First-principles data

Formula, Symmetry, Case, Method, Remark, Result
amorphous Ga2O3, -, "O atom (bonded to 3 Ga; 3.86 Å from the defect) at an O vacancy holding one H (charge +1; as H on metal; the missing O was bonded to 3 Ga; nearest metals Ga at 1.9 Å, Ga at 2.0 Å, Ga at 2.4 Å, Ga at 2.8 Å and Ga at 3.6 Å)", LAK on r²SCAN geometries, such values missed their lab check; a learned potential made the glass, quadrupole coupling C_Q of ¹⁷O 5.66 MHz
amorphous In-Ga-Zn-O (In:Ga:Zn = 4:2:3), -, "O atom (neighbours Zn at 1.90 Å (which has 4 O), Zn at 1.95 Å (4 O), In at 2.00 Å (4 O); 2.76 Å from the defect) at an O vacancy holding one H (charge 0; as H on metal; the missing O was bonded to 3 In; nearest metals In at 2.0 Å, In at 2.0 Å, In at 2.3 Å, Zn at 2.8 Å and Zn at 3.0 Å)", LAK on r²SCAN geometries, a learned potential made the glass; it may ionize in a larger cell; this form is never the stable one in HSE06, net s spin on the atom (in its PAW sphere) 0.004 electrons; net p spin on the atom (in its PAW sphere) 0.071 electrons
Ga-Zn-O in the amorphous phase (Ga:Zn at. ratio 1:1), -, "Ga atom (neighbours O at 1.81, 1.82, 1.83 and 1.86 Å; nearest metal Zn at 2.81 Å; 2.29 Å from the defect) at interstitial H (charge +1; as a hydroxyl; nearest metals Ga at 2.3 Å, Ga at 2.3 Å, Zn at 2.4 Å, Ga at 2.7 Å and Zn at 3.0 Å)", LAK ΔSCF on r²SCAN geometries, "not checked against measurements; a learned potential made the glass; includes a lasting rearrangement of the glass; without the cell's charged background, about 0.2 eV higher per unit of positive charge", core-level Ga 2p binding-energy shift (relative to its element's mean in the defect-free film) -0.16 eV
4H-SiC, -, "Si self-interstitial (Si(i)), 4H polytype, charge +1, spin 1/2, about C1 symmetry, nucleus: C with 4 Si at 1.82 to 1.89 Å, 3.71 Å from the atom with the most spin", HSE, this charge is never the stable one; probably depends on the cell's size; sensitive to the k-mesh, principal ¹³C hyperfine value (smallest in size) 42.2 MHz; principal ¹³C hyperfine value (middle in size) 42.6 MHz; principal ¹³C hyperfine value (largest in size) 43.6 MHz; core-polarization part of the isotropic ¹³C hyperfine coupling 1.80 MHz
In-Ga-O in the amorphous phase (In:Ga at. ratio 3:1), -, "O atom (bonded to 4 In; 3.14 Å from the defect) at interstitial H (charge -1; as H on metal; nearest metals In at 1.8 Å, In at 2.1 Å, In at 2.3 Å, In at 2.8 Å and In at 3.5 Å)", r²SCAN, such values missed their lab check; a learned potential made the glass; usually not the lowest form at this charge, quadrupole coupling C_Q of ¹⁷O 3.24 MHz; field-gradient asymmetry η 0.51
Si-O bond breaking by OH⁻(aq) in SiO2 modeled as a Si(OSiH3)(OH)2-OSiH3 cluster, -, "2 further explicit waters, etchant at 1 mol/L, associative path", DLPNO-CCSD(T)/CBS//B3LYP-D4 plus ωB97M-V/SMD solvation, this method missed its lab check, "Gibbs energy of the reactant complex relative to the separated reactants (25 °C) -26.0 kJ/mol; Gibbs energy of the first transition state relative to the separated reactants (Si-O forms and H transfer, 25 °C) 32.1 kJ/mol; Gibbs energy of the intermediate relative to the separated reactants (adduct, 25 °C) -10.6 kJ/mol; Gibbs energy of the second transition state relative to the separated reactants (Si-O breaks, 25 °C) 21.2 kJ/mol; Gibbs energy of the product complex relative to the separated reactants (25 °C) -22.4 kJ/mol"
pre-reaction complex of the gas-phase protolysis Al(CH3)3 + CH3C(O)OH → Al(CH3C(O)O)(CH3)2 + CH4, -, singlet, ωB97X-D3(BJ), -, Al-C distance (bond that the reaction breaks) 2.01 Å; Al-C Mayer bond order (bond that the reaction breaks) 0.89; H-O distance (bond that the reaction breaks) 1.00 Å; H-O Mayer bond order (bond that the reaction breaks) 0.87; Al-O distance (bond that the reaction forms) 1.98 Å; Al-O Mayer bond order (bond that the reaction forms) 0.47
reaction cyclo[C(CHC)CCHCHCH]* → cyclo[C(CH)CCHCHCH]* + C* on Al-terminated Ni2Al3(10-11), -, -, rev-vdW-DF2, this method missed its lab check, activation barrier from the adsorbed reactant 1.16 eV
"loss of the ethylcyclopentadienyl ligand from adsorbed Al(CH3CH(CH2)CH3)2(EtCp), giving Al(CH3CH(CH2)CH3)2* and EtCp*, on Al-terminated RuAl(100)", -, -, r²SCAN+rVV10//rev-vdW-DF2, "the same calculation in rev-vdW-DF2 missed its lab check; an adsorbate's ring lies on the surface, and has nearly left its metal; no saddle, and the path may rise further", energy of the proposed path's top above the adsorbed reactant 0.09 eV
diffusion of Co along the fcc Rh Σ5 (310)[001] symmetric tilt GB, -, -, RPBE, the same calculation in r2SCAN missed its lab check; may depend on the cell's width, migration barrier of the Co interstitial or interstitialcy (along [001]) 1.36 eV; migration barrier of the Co interstitial or interstitialcy (along [1-30]) 0.96 eV
post-reaction complex of the silylation Ta(CH3O)5 + SiH4 → Ta(CH3O)4(SiH3) + CH3OH in the gas phase, -, singlet, PBE0-D3(BJ)//ωB97X-D3(BJ), not checked against measurements, enthalpy at 298 K relative to the separated reactants 66.2 kJ/mol
alpha-Al2O3, "R-3c, no. 167", "Ca–Hf complex (Ca(Al)–Hf(Al)), charge -1, spin 1/2, about C3 symmetry, nucleus: O with 4 Al at 1.86 to 1.98 Å, 3.41 Å from the atom with the most spin, mean of 3 alike", DD-PBE0 on HSE06 geometries, -, isotropic ¹⁷O hyperfine coupling a -7.77 MHz; axial ¹⁷O hyperfine coupling b (A∥ = a + 2b) -0.92 MHz; quadrupole coupling eQVzz/h of ¹⁷O 2.26 MHz; net spin on the atom (in its Voronoi cell) 0.016 electrons
Al2O3 on As-terminated In0.5Ga0.5As(001), -, "added O atom (bonded to 1 Ga at 1.82 Å and 1 In at 2.03 Å with an angle of 132°; 1.6 Å into the In0.5Ga0.5As from the interface) at an As dangling bond (backed by one As, one Ga and one In) with O in place of the As (charge -2; 1.6 Å into the In0.5Ga0.5As from the interface) in a stack", HSE, one small model of the interface; the alloy is an ordered stand-in; includes a wider rearrangement of the stack, intrinsic-atomic-orbital (IAO) charge of O (ground state) -0.84 e
Ga-Zn-O in the amorphous phase (Ga:Zn at. ratio 1:5), -, "Zn atom (bonded to 3 O; to 4 O without the defect; 1.65 Å from the defect) at an O vacancy holding one H (charge -1; as H on metal; the missing O was bonded to 4 Zn; nearest metals Zn at 1.6 Å, Zn at 1.7 Å, Zn at 1.7 Å, Zn at 2.2 Å and Zn at 3.5 Å)", HSE06 on r²SCAN geometries, "such values missed their lab check; a learned potential made the glass; metals trap two of the electrons, and in HSE06 such forms are almost never as stable as charge +1", quadrupole coupling C_Q of ⁶⁷Zn -12.4 MHz
CH3NCH2 adsorbed on the (100) facet of NiAl with Al as the terminating layer, -, -, rev-vdW-DF2, -, shortest bond from adsorbate C to surface Al 2.07 Å; shortest bond from adsorbate N to surface Al 1.97 Å; longest C-H bond length within the adsorbate 1.11 Å; longest C-N bond length within the adsorbate 1.51 Å
In-Zn-O in the amorphous phase (In:Zn at. ratio 2:1), -, "O atom (bonded to 2 In and 2 Zn; 3.70 Å from the defect) at interstitial H (charge +1; as a hydroxyl; nearest metals Zn at 2.4 Å, Zn at 2.5 Å, In at 2.6 Å, Zn at 2.6 Å and Zn at 3.0 Å)", r²SCAN, such values missed their lab check; a learned potential made the glass, quadrupole coupling C_Q of ¹⁷O -2.80 MHz; field-gradient asymmetry η 0.55
gaseous GeH(OMe)2, -, name: hydridodimethoxogermanium, binary-encounter-Bethe (BEB) theory on Hartree-Fock orbitals with an ωB97M-V threshold, this method missed its lab check, peak total electron-impact ionization cross section 11.8 Å²
the second transition state in the aqueous cleavage of the Si-N bond of SiF3-NHSi(CH3)3 (a cluster model of SiCN) by OH⁻, -, "3 further explicit waters, etchant at 1 mol/L, associative path; at this point: H transfer", ωB97M-V/SMD//B3LYP-D4, -, Si-N Wiberg bond order (bond to the leaving group) 0.58; intrinsic atomic orbital charge on the central Si 1.97 e; intrinsic atomic orbital charge on the leaving N -1.02 e
single Pb adatom on suspended single-layer 1H-MoS2 in which one vertical S pair is replaced by O, -, where it lands, r²SCAN+rVV10, this method missed its lab check, distance from the sheet's mid-plane 3.50 Å
clean (2×2)-reconstructed InN(000-1) with indium adatoms, -, "reaction H2(g) → H* + H* (dissociative adsorption; H goes to the N rest atom and H to the In adatom) at an adatom and the nearest rest atom (bare In and bare N), 1.30 nm² cell", rev-vdW-DF2//r²SCAN+rVV10, not checked against measurements, adsorption energy before reaction (negative if bound) -0.09 eV; reaction energy (from the separated reactants to the product) -2.39 eV
Al substituting for Si at the coincidence interface of Pnma NiSi(010) with Ta-terminated WC-type TaN(0001), -, "one solute atom per 1.42 nm², matched at 5:19 surface cells, rotated by 7.4°, TaN strained by 3.5% and -3%", GGA-PBEsol, "not checked against measurements; an idealized interface, with no sites tried inside the TaN", segregation energy from a substitutional site in bulk NiSi (negative if bound) (most stable site) -0.12 eV
cubic Y2O3, -, "Co in an interstitial position (Co(i)), in the lowest form on its migration path", GGA-PBEsol, not checked against measurements, "relaxation volume (charge +1, Fermi level at the valence band top) 3.9 Å³; relaxation volume (charge +1, Fermi level at the conduction band bottom) 8.0 Å³"
TiB2, "P6/mmm, no. 191", "Re solute, rich limits set by the pure elements or spontaneous vacancies, ignoring other compounds", RPBE on r²SCAN geometries, not checked against measurements; may not be converged with the cell's size; this route is in doubt, "equilibrium activation energy of diffusion as an interstitial, from its most stable site (Ti-rich) 10.13 eV; equilibrium activation energy of diffusion as an interstitial, from its most stable site (B-rich) 13.24 eV"
Ge-I, -, "C–H complex (C(Ge)–H(i)), at the measured lattice, charge 0, spin 1/2, about C3v symmetry, nucleus: Ge with 4 Ge at 2.44 to 2.45 Å, 5.98 Å from the atom with the most spin, mean of 3 alike", DD-PBE0 on HSE06 geometries, the isotropic part lacks core polarization, isotropic ⁷³Ge hyperfine coupling a -11.9 MHz; axial ⁷³Ge hyperfine coupling b (A∥ = a + 2b) -1.17 MHz
amorphous In-Ga oxide (In:Ga = 1:5), -, "O atom (neighbours Ga at 1.84 Å (which has 4 O), Ga at 1.85 Å (4 O), In at 2.19 Å (6 O)), defect-free, quenched sample 8, 1 eV broadening, energy scale calibrated to ZnO's measured peak", LAK with a full core hole on r²SCAN geometries, such values missed their lab check; a learned potential made the glass, onset of the O K-edge absorption (where the cross-section reaches 0.25 Mb) 532.68 eV; centroid of the O K-edge absorption (over 528 to 548 eV) 538.64 eV; peak energy of the O K-edge absorption (1st of 2 peaks) 534.4 eV; peak energy of the O K-edge absorption (2nd of 2 peaks) 538.1 eV
cubic ZnTe, -, "Ge replacing Zn (Ge(Zn)), in its lowest form at each charge", DD-r²SCAN, not checked against measurements, "relaxation volume (charge +1, Fermi level at the valence band top) 14.4 Å³; relaxation volume (charge +1, Fermi level at the conduction band bottom) 31.3 Å³; slope of the formation energy with tensile biaxial strain in the (001) plane (charge +1, Fermi level at the valence band top) -42 meV/%; slope of the formation energy with tensile strain under uniaxial stress along [110] (charge +1, Fermi level at the valence band top) -21 meV/%"
cyclo-CH2CH2CH2CHCH adsorbed on the Hf/N-terminated HfN(100) surface, -, -, optB88-vdW//rev-vdW-DF2, the same calculation in rev-vdW-DF2 missed its lab check, adsorption energy (negative if bound) -1.32 eV; formation energy (against CH4(g) and H2(g)) 3.48 eV
zinc-blende ZnS(110) with 1 H2S per top Zn (⅓ dissociated into SH and H), -, "F atom (in F5W; bonded to W; F-W 1.86 Å; one of 4 alike) of the adsorbed product of the step S-H* + WF6 → S-WF5* + HF, coverage 0.82 per nm²", PBEsol ΔSCF on r²SCAN+rVV10 geometries, "not checked against measurements; the surface is metastable, as it has a lower form; the product may have lower forms; less sure, as electrons probably drifted into a level that the hole pulls down", core-level F 1s binding-energy shift (relative to F bonded to W in gaseous WF6) -3.39 eV
elementary step Ru(CH3C(O)CHC(CH2)O)(acac)2* -> Ru(acac)2* + CH3C(O)CHC(CH2)O* over Ru(10-11), -, acac: acetylacetonate, harmonic transition-state theory on r²SCAN+rVV10//rev-vdW-DF2, "the same calculation in rev-vdW-DF2 missed its lab check on barriers; close to its periodic image, so may depend on the cell's size", log10 of the forward rate constant in s⁻¹ (200 °C) 1.7; log10 of the forward rate constant in s⁻¹ (300 °C) 3.9; log10 of the forward rate constant in s⁻¹ (400 °C) 5.4
the reaction Co(iPr-amd)2* → Co(CH3CH(CH2)NC(CH3)NCH(CH3)CH3)(iPr-amd)* + H* on Co/Si-terminated CoSi(100) precovered with 2.6 CH3 per nm², -, "1.56 nm² cell, iPr-amd: N,N'-diisopropylacetamidinate", optB88-vdW//rev-vdW-DF2, the same calculation in rev-vdW-DF2 missed its lab check on clean surfaces' barriers; the clean surface was searched harder than the layer, "energy of the transition state less that on the clean surface, both relative to the gas 1.51 eV"
Zr at an Ta site in a-TaC, -, mean over sites, r²SCAN, not checked against measurements; a learned potential made the glass, substitution energy (against bulk Zr and bulk Ta) -0.68 eV
In-Zn-O in the amorphous phase (In:Zn at. ratio 1:3), -, "O atom (bonded to 1 In and 3 Zn; 2.73 Å from the defect) at an O vacancy holding one H (charge -1; as H on metal; the missing O was bonded to 1 In and 3 Zn; nearest metals Zn at 1.9 Å, Zn at 2.0 Å, Zn at 2.1 Å, In at 2.2 Å and Zn at 3.1 Å)", LAK on r²SCAN geometries, "such values missed their lab check; a learned potential made the glass; it may ionize in a larger cell; metals trap two of the electrons, and in HSE06 such forms are almost never as stable as charge +1", quadrupole coupling C_Q of ¹⁷O -2.13 MHz